Computed values

With HSE06 + spin-orbit coupling, we obtain for In0.25Al0.1875Ga0.5625As/In0.5625Al0.4375As0.75P0.25 on GaAs(001) an electron barrier from the first layer into the second of 0.144 eV, a hole barrier from the first layer into the second of 0.185 eV, a calculated first layer's gap of 1.26 eV and a calculated second layer's gap of 1.59 eV.

Calculations on Hg0.5Zn0.0625Cd0.4375Se0.4375Te0.5625/Zn0.8125Cd0.1875Te on MgS0.0625Te0.9375(001) with HSE06 + spin-orbit coupling yield an electron barrier from the first layer into the second of 1.23 eV, a hole barrier from the first layer into the second of -0.0437 eV, a calculated first layer's gap of 0.334 eV and a calculated second layer's gap of 1.52 eV.

With HSE06 + spin-orbit coupling, we obtain for the junction between In0.625Al0.25Ga0.125As and InP0.5625As0.4375, (001) orientation, at the in-plane lattice constant of InP0.5625As0.4375 an electron barrier from the first layer into the second of -0.0704 eV, a hole barrier from the first layer into the second of 0.113 eV, a calculated first layer's gap of 0.834 eV and a calculated second layer's gap of 0.876 eV.

Calculations on the junction between MgTe0.0625Se0.9375 and Hg0.125Cd0.875S0.6875Se0.3125, (001) orientation, at the in-plane lattice constant of InP with HSE06 + spin-orbit coupling yield an electron barrier from the first layer into the second of -1.40 eV, a hole barrier from the first layer into the second of -0.252 eV, a calculated first layer's gap of 3.18 eV and a calculated second layer's gap of 1.54 eV.

Calculations on the junction between AlP and AlSb0.1875P0.8125, (110) orientation, at the in-plane lattice constant of AlSb0.1875P0.8125 with HSE06 + spin-orbit coupling yield an electron barrier from the first layer into the second of 0.0146 eV, a hole barrier from the first layer into the second of -0.522 eV, a calculated first layer's gap of 2.11 eV and a calculated second layer's gap of 1.60 eV.

With HSE06 + spin-orbit coupling, we obtain for the junction between AlSb and In0.625Ga0.375As0.4375Sb0.5625, (001) orientation, at the in-plane lattice constant of AlSb an electron barrier from the first layer into the second of -1.15 eV, a hole barrier from the first layer into the second of -0.255 eV, a calculated first layer's gap of 1.54 eV and a calculated second layer's gap of 0.141 eV.

Calculations on the junction between Si0.59375Ge0.3125Sn0.09375 and Ge0.46875Si0.53125, (001) orientation, at the in-plane lattice constant of Ge0.46875Si0.53125 with HSE06 + spin-orbit coupling yield an electron barrier from the first layer into the second of 0.0381 eV, a hole barrier from the first layer into the second of 0.143 eV, a calculated first layer's gap of 0.793 eV and a calculated second layer's gap of 0.975 eV.

Calculations on the junction between Si and Si0.78125Ge0.1875Sn0.03125, (001) orientation, at the in-plane lattice constant of Si with HSE06 + spin-orbit coupling yield an electron barrier from the first layer into the second of 0.0443 eV, a hole barrier from the first layer into the second of -0.324 eV, a calculated first layer's gap of 1.12 eV and a calculated second layer's gap of 0.843 eV.

With HSE06 + spin-orbit coupling, we obtain for the junction between InP and In0.75Al0.25As0.5P0.5, (001) orientation, at the in-plane lattice constant of InP an electron barrier from the first layer into the second of 0.103 eV, a hole barrier from the first layer into the second of -0.110 eV, a calculated first layer's gap of 1.38 eV and a calculated second layer's gap of 1.38 eV.

Calculations on Al0.1875Ga0.8125Sb/InAs on GaSb(110) with HSE06 + spin-orbit coupling yield an electron barrier from the first layer into the second of -1.08 eV, a hole barrier from the first layer into the second of 0.531 eV, a calculated first layer's gap of 0.802 eV and a calculated second layer's gap of 0.253 eV.

With HSE06 + spin-orbit coupling, we obtain for the junction between AlAs and In0.75Ga0.25As0.4375P0.5625, (001) orientation, at the in-plane lattice constant of In0.4375Ga0.5625As an electron barrier from the first layer into the second of -0.454 eV, a hole barrier from the first layer into the second of -0.212 eV, a calculated first layer's gap of 1.71 eV and a calculated second layer's gap of 1.04 eV.

Calculations on the junction between InSb0.0625As0.9375 and AlSb0.9375As0.0625, (001) orientation, at the in-plane lattice constant of GaSb with HSE06 + spin-orbit coupling yield an electron barrier from the first layer into the second of 1.39 eV, a hole barrier from the first layer into the second of -0.0950 eV, a calculated first layer's gap of 0.201 eV and a calculated second layer's gap of 1.50 eV.

With HSE06 + spin-orbit coupling, we obtain for the junction between GaAs and Ga0.4375In0.5625P, (001) orientation, at the in-plane lattice constant of GaAs an electron barrier from the first layer into the second of 0.102 eV, a hole barrier from the first layer into the second of 0.429 eV, a calculated first layer's gap of 1.30 eV and a calculated second layer's gap of 1.84 eV.

With HSE06 + spin-orbit coupling, we obtain for the junction between Ga0.5In0.5Sb and Ga0.5625In0.4375Sb, (001) orientation, at the in-plane lattice constant of GaSb an electron barrier from the first layer into the second of -0.0175 eV, a hole barrier from the first layer into the second of 0.0159 eV, a calculated first layer's gap of 0.328 eV and a calculated second layer's gap of 0.326 eV.

With HSE06 + spin-orbit coupling, we obtain for the junction between Cd0.5625Zn0.4375Se and Cd0.4375Mg0.5625S0.625Se0.375, (001) orientation, at the in-plane lattice constant of InP an electron barrier from the first layer into the second of 0.460 eV, a hole barrier from the first layer into the second of 0.674 eV, a calculated first layer's gap of 1.68 eV and a calculated second layer's gap of 2.82 eV.

With a dielectric-dependent hybrid + spin-orbit coupling, we obtain for the junction between SrSnO3 and SrTiO3, (001) orientation, at the in-plane lattice constant of SrSn0.5Ti0.5O3 (remark: this method failed a lab check: barrier for electrons) an electron barrier from the first layer into the second of -0.183 eV.

With a dielectric-dependent hybrid + spin-orbit coupling, we obtain for the junction between SrTi0.5Hf0.5O3 and BiScO3, (001) orientation, at the in-plane lattice constant of SrTi0.5Hf0.5O3 (remark: this method failed a lab check: barrier for electrons) an electron barrier from the first layer into the second of -0.182 eV.

With HSE06 + spin-orbit coupling, we obtain for the junction between Ga0.6875In0.3125As and GaP0.25As0.75, (001) orientation, at the in-plane lattice constant of In0.125Al0.875As an electron barrier from the first layer into the second of 0.393 eV, a hole barrier from the first layer into the second of 0.0909 eV, a calculated first layer's gap of 0.839 eV and a calculated second layer's gap of 1.32 eV.

With HSE06 + spin-orbit coupling, we obtain for the junction between Ga0.625Al0.375Sb and InAs, (001) orientation, at the in-plane lattice constant of InAs an electron barrier from the first layer into the second of -1.22 eV, a hole barrier from the first layer into the second of 0.459 eV, a calculated first layer's gap of 1.06 eV and a calculated second layer's gap of 0.300 eV.

With a dielectric-dependent hybrid + spin-orbit coupling, we obtain for β-AlIn0.5Ga0.5O3/β-Al1.5In0.5O3 on β-Ga2O3(−201) an electron barrier from the first layer into the second of 0.710 eV, a calculated first layer's gap of 5.13 eV and a calculated second layer's gap of 6.11 eV.

Calculations on the junction between AlP0.4375As0.5625 and GaP0.4375As0.5625, (001) orientation, at the in-plane lattice constant of GaP0.4375As0.5625 with HSE06 + spin-orbit coupling yield an electron barrier from the first layer into the second of 0.486 eV, a hole barrier from the first layer into the second of -0.575 eV, a calculated first layer's gap of 2.01 eV and a calculated second layer's gap of 1.92 eV.

Calculations on the junction between GaP0.3125As0.6875 and Al0.1875Ga0.8125As0.25P0.75, (001) orientation, at the in-plane lattice constant of GaAs with HSE06 + spin-orbit coupling yield an electron barrier from the first layer into the second of -0.0609 eV, a hole barrier from the first layer into the second of 0.231 eV, a calculated first layer's gap of 1.55 eV and a calculated second layer's gap of 1.72 eV.

With HSE06 + spin-orbit coupling, we obtain for the junction between Sn0.09375Si0.90625 and Si, (001) orientation, at the in-plane lattice constant of Sn0.09375Si0.90625 an electron barrier from the first layer into the second of -0.193 eV, a hole barrier from the first layer into the second of 0.152 eV and a calculated second layer's gap of 0.811 eV.

With HSE06 + spin-orbit coupling, we obtain for the junction between InAs and Al0.6875Ga0.3125As0.25Sb0.75, (001) orientation, at the in-plane lattice constant of InAs an electron barrier from the first layer into the second of 1.28 eV, a hole barrier from the first layer into the second of -0.257 eV, a calculated first layer's gap of 0.300 eV and a calculated second layer's gap of 1.32 eV.

With HSE06 + spin-orbit coupling, we obtain for the junction between Cd0.8125Zn0.1875Se and CdSe0.125S0.875, (001) orientation, at the in-plane lattice constant of InP an electron barrier from the first layer into the second of 1.25e-05 eV, a hole barrier from the first layer into the second of 0.511 eV, a calculated first layer's gap of 1.46 eV and a calculated second layer's gap of 1.97 eV.

With HSE06 + spin-orbit coupling, we obtain for Hg0.5Cd0.5S/InP on InP(110) (remark: this method failed a lab check: barrier for electrons) an electron barrier from the first layer into the second of 0.637 eV.

Calculations on the junction between Si0.6875Ge0.1875Sn0.125 and Ge0.125Si0.875, (001) orientation, at the in-plane lattice constant of Si with HSE06 + spin-orbit coupling yield an electron barrier from the first layer into the second of 0.00144 eV, a hole barrier from the first layer into the second of 0.511 eV, a calculated first layer's gap of 0.510 eV and a calculated second layer's gap of 1.02 eV.

With HSE06 + spin-orbit coupling, we obtain for the junction between Ga0.375Al0.625As and Ga0.375In0.625P, (001) orientation, at the in-plane lattice constant of GaAs an electron barrier from the first layer into the second of -0.307 eV, a hole barrier from the first layer into the second of 0.0973 eV, a calculated first layer's gap of 1.95 eV and a calculated second layer's gap of 1.75 eV.

Calculations on the junction between Ge and Al0.25In0.75P, (110) orientation, at the in-plane lattice constant of GaAs with HSE06 + spin-orbit coupling (remark: this method failed a lab check: barrier for electrons) yield an electron barrier from the first layer into the second of 0.225 eV.

Calculations on PbZrO3/LaScO3 on PbZrO3(001) with a dielectric-dependent hybrid + spin-orbit coupling (remark: this method failed a lab check: barrier for electrons) yield an electron barrier from the first layer into the second of 1.79 eV.

With HSE06 + spin-orbit coupling, we obtain for the junction between AlSb and InAs, (001) orientation, at the in-plane lattice constant of InP0.5625Sb0.4375 an electron barrier from the first layer into the second of -1.47 eV, a hole barrier from the first layer into the second of 0.105 eV, a calculated first layer's gap of 1.54 eV and a calculated second layer's gap of 0.173 eV. Experiment gives the interface of AlSb with InAs a conduction band offset of 1.35 eV (AlSb's edge is the higher, 300 K) and a valence band offset of 0.13 eV (AlSb's edge is the higher, (001) face).

With HSE06 + spin-orbit coupling, we obtain for the junction between Sn0.125Ge0.875 and Ge0.5Si0.5, (001) orientation, at the in-plane lattice constant of Ge0.5Si0.5 an electron barrier from the first layer into the second of -0.105 eV, a hole barrier from the first layer into the second of 0.779 eV and a calculated second layer's gap of 0.968 eV.